LiFeP (P4/nmm, no. 129), As_P center, substitution level 1/8 by LDA (remark: doubtful: it includes the strain energy of another functional's geometry) -> substitution energy 0.81 eV
Fe7Ru (P-6m2, no. 187), Mo_Fe center (site 3 of 3), substitution level 1/21 by PBEsol (remark: doubtful: the cells may be in different spin or electronic states, so their differences needn't come from the stated change) -> substitution energy 0.00 eV
Ga3PAsSb (P3m1, no. 156), Te_Sb center, substitution level 1/4 by SevenNet-0 (machine-learned potential) -> substitution energy -0.38 eV
orthorhombic RuB2, Fe_Ru center, substitution level 1/8 by PBEsol -> substitution energy 0.14 eV
HfVS4 (P-3m1), Fe substituting for V, 1 in 4 by rev-vdW-DF2 -> substitution energy 1.90 eV
ordered TiGe0.5Si1.5 (C2, no. 5), Zr_Ti center (next to 3 Ge and 7 Si), substitution level 1/12 by PET-OMat-S (machine-learned potential) -> substitution energy 0.17 eV
CdZnSeTe (R3m), Ag substituting for Zn, 1 in 7 by PBE (remark: doubtful: it includes the strain energy of another functional's geometry) -> substitution energy 1.44 eV
TaNbN (P31m, no. 157), S_N center (site 1 of 2), substitution level 1/9 by PBEsol -> substitution energy 2.94 eV
Hf3ZrN4 (P4/mmm), B substituting for N (next to 2 Hf and 4 Zr), 1 in 16 by TPSS (remark: doubtful: it includes the strain energy of another functional's geometry) -> substitution energy 2.17 eV
CuGaSSe (Cc, no. 9), Cl_S center, +0.75% (001) epitaxial strain ({001} in tetragonal indexing), dopant fraction 1/8 by PBE -> substitution energy 1.11 eV
Ag2GaAlSe4 (I-4), Hg substituting for Ga, 1 in 4 by LDA (remark: doubtful: it includes the strain energy of another functional's geometry) -> substitution energy 1.72 eV
ordered Sn0.2Ge0.2Si0.6 (R3m, no. 160), P_Si center (site 2 of 6), substitution level 1/18 by PBEsol (remark: doubtful: it relaxed to a cell whose proportions differ from the given one's by over 8%) -> substitution energy 0.38 eV
CdZnTe2 (P3m1), Bi substituting for Cd, 1 in 9 by PBEsol (remark: doubtful) -> substitution energy 1.93 eV
V5S4 (I4/m, no. 87), Te_S center, substitution level 1/12 by r²SCAN+rVV10 (remark: doubtful: it includes the strain energy of another functional's geometry) -> substitution energy 2.37 eV
Ta3Al5 (P4/mmm, no. 123), Zn_Al center (next to 8 Al and 4 Ta), substitution level 1/20 by PET-OMAD-S (machine-learned potential) -> substitution energy 0.09 eV
Al6C3N2 (R-3m, no. 166), Si_N center, substitution level 1/6 by SCAN (remark: doubtful: it includes the strain energy of another functional's geometry) -> substitution energy 5.93 eV